Calculated properties

Ra(NH3)2(BH4)2 in Pnc2 was studied in r2SCAN+rVV10, where its single-layer ionisation potential equals 6.98 eV, its monolayer electron affinity equals 0.89 eV, its out-of-plane distance between a layer's outermost nuclei equals 6.36 Å, its layer-to-layer distance in the crystal equals 6.73 Å and its d_min (interlayer, atom to atom) equals 1.98 Å.

Within r2SCAN+rVV10, LaSbO₃ in P2₁/m, no. 11 is found to have a single-layer ionisation potential of 4.94 eV, a monolayer electron affinity of 2.37 eV, an out-of-plane distance between a layer's outermost nuclei of 5.00 Å, a layer-to-layer distance in the crystal of 6.80 Å and a d_min (interlayer, atom to atom) of 3.44 Å.

BiCmI₆ in C2, no. 5 was studied in r2SCAN+rVV10, where its single-layer ionisation potential equals 6.78 eV, its monolayer electron affinity equals 3.90 eV, its net magnetisation M of the isolated layer equals 7 μB per formula unit, its out-of-plane distance between a layer's outermost nuclei equals 3.58 Å, its layer-to-layer distance in the crystal equals 7.00 Å and its d_min (interlayer, atom to atom) equals 4.24 Å.

Na2SnBr6 in P-31m was studied in r2SCAN+rVV10, where its single-layer ionisation potential equals 7.74 eV, its monolayer electron affinity equals 4.96 eV, its out-of-plane distance between a layer's outermost nuclei equals 3.08 Å, its layer strain upon isolation from the bulk equals 0.4 %, its layer-to-layer distance in the crystal equals 6.40 Å and its d_min (interlayer, atom to atom) equals 3.95 Å.

Ce₂GeAt₂ in P3̄m1, no. 164 was studied in r2SCAN+rVV10, where its single-layer ionisation potential equals 4.44 eV, its monolayer electron affinity equals 4.22 eV, its out-of-plane distance between a layer's outermost nuclei equals 7.62 Å, its layer strain upon isolation from the bulk equals 0.0 %, its layer-to-layer distance in the crystal equals 11.10 Å and its d_min (interlayer, atom to atom) equals 4.31 Å.

CaPbBr₄ in C2/m, no. 12 was studied in r2SCAN+rVV10, where its single-layer ionisation potential equals 7.20 eV, its monolayer electron affinity equals 3.40 eV, its out-of-plane distance between a layer's outermost nuclei equals 3.29 Å, its layer strain upon isolation from the bulk equals -0.2 %, its layer-to-layer distance in the crystal equals 6.25 Å and its d_min (interlayer, atom to atom) equals 3.84 Å.

Within r2SCAN+rVV10, BiGa₂AlSe₆ in C2/c, no. 15 is found to have a single-layer ionisation potential of 6.06 eV, a monolayer electron affinity of 4.16 eV, an out-of-plane distance between a layer's outermost nuclei of 3.26 Å, a layer-to-layer distance in the crystal of 6.30 Å and a d_min (interlayer, atom to atom) of 3.70 Å.

TlGa₂PaCl₈ in P2/m, no. 10 was studied in r2SCAN+rVV10, where its single-layer ionisation potential equals 6.43 eV, its monolayer electron affinity equals 5.25 eV, its out-of-plane distance between a layer's outermost nuclei equals 3.10 Å, its layer-to-layer distance in the crystal equals 5.19 Å and its d_min (interlayer, atom to atom) equals 3.41 Å.

PdTe2 in Cmce was studied in r2SCAN+rVV10, where its single-layer ionisation potential equals 4.72 eV, its monolayer electron affinity equals 4.49 eV, its out-of-plane distance between a layer's outermost nuclei equals 2.80 Å, its layer-to-layer distance in the crystal equals 5.51 Å and its d_min (interlayer, atom to atom) equals 3.40 Å.

Within r2SCAN+rVV10, PbIn2Br2Cl2 in C2/m is found to have a single-layer ionisation potential of 5.93 eV, a monolayer electron affinity of 3.06 eV, an out-of-plane distance between a layer's outermost nuclei of 4.01 Å, a layer-to-layer distance in the crystal of 6.41 Å and a d_min (interlayer, atom to atom) of 3.39 Å.

Within r2SCAN+rVV10, Te₂SO₇ in Pmn2₁, no. 31 is found to have a single-layer ionisation potential of 8.56 eV, a monolayer electron affinity of 4.53 eV, an out-of-plane distance between a layer's outermost nuclei of 8.85 Å, a layer-to-layer distance in the crystal of 6.96 Å and a d_min (interlayer, atom to atom) of 2.84 Å.

Within r2SCAN+rVV10, Ac₂CdBr₈ in C2/m, no. 12 is found to have a single-layer ionisation potential of 7.32 eV, a monolayer electron affinity of 3.51 eV, an out-of-plane distance between a layer's outermost nuclei of 4.51 Å, a layer-to-layer distance in the crystal of 6.49 Å and a d_min (interlayer, atom to atom) of 3.76 Å.

Within r2SCAN+rVV10, Sb in R3̄m, no. 166 is found to have a single-layer ionisation potential of 5.07 eV, a monolayer electron affinity of 3.56 eV, an out-of-plane distance between a layer's outermost nuclei of 1.62 Å, a layer strain upon isolation from the bulk of -5.9 %, a layer-to-layer distance in the crystal of 3.78 Å and a d_min (interlayer, atom to atom) of 3.38 Å.

Within r2SCAN+rVV10, Zn₂SiTe₄ in P4̄2m, no. 111 is found to have a single-layer ionisation potential of 5.56 eV, a monolayer electron affinity of 4.11 eV, an out-of-plane distance between a layer's outermost nuclei of 2.99 Å, a layer strain upon isolation from the bulk of -3.0 %, a layer-to-layer distance in the crystal of 5.27 Å and a d_min (interlayer, atom to atom) of 3.87 Å.

Li₂Cu₂PaTe₄ in C2/m, no. 12 was studied in r2SCAN+rVV10, where its single-layer ionisation potential equals 4.00 eV, its monolayer electron affinity equals 3.51 eV, its out-of-plane distance between a layer's outermost nuclei equals 4.16 Å, its layer-to-layer distance in the crystal equals 7.26 Å and its d_min (interlayer, atom to atom) equals 3.46 Å.

Within r2SCAN+rVV10, PbGe₂Br₆ in C2/m, no. 12 is found to have a single-layer ionisation potential of 6.82 eV, a monolayer electron affinity of 4.12 eV, an out-of-plane distance between a layer's outermost nuclei of 3.45 Å, a layer-to-layer distance in the crystal of 6.38 Å and a d_min (interlayer, atom to atom) of 3.70 Å.